PET-OMat-S (machine-learned potential) run on MnCo2Pt9 (P4/mmm) finished: formation enthalpy = -0.16 eV/atom